Simulation summary

| Compound | Symmetry | Case | Method | Remark | Result |
|---|---|---|---|---|---|
| cubic CaF$_{2}$ | - | La–H complex ($\mathrm{La_{Ca}}$–$\mathrm{H_{i}}$), charge 0, atom: Ca with 8 F at 2.34 to 2.42 Å, 2.7 Å from the defect | r²SCAN ΔSCF | such values missed their lab check, which had only other elements | Ca 2p BE shift vs. pristine crystal -0.17 eV; initial-state Ca 2p binding-energy shift with respect to the pristine crystal 0.13 eV; ΔE$_{B}$(Ca 2p) due to final-state effects (vs. the pristine host) -0.30 eV |
| β-Ga2O3 | C2/m | Ca on Ga's site next to Ge on Ga's site, charge 0, on the Ga site with 6 O at 1.94 to 2.07 Å and the Ga site with 4 O at 1.84 to 1.87 Å, atom: Ca with 6 O at 2.20 to 2.31 Å, part of the defect | r²SCAN ΔSCF | such values missed their lab check, which had only other elements | Ca 2p binding energy minus that of calcium substituting for gallium in charge state -1 0.48 eV; initial-state term of ΔE$_{B}$(Ca 2p) (reference: Ca on the Ga site, defect charge -1) 0.47 eV; final-state contribution to the Ca 2p core-level shift relative to Ca on the Ga site in charge state -1 0.01 eV |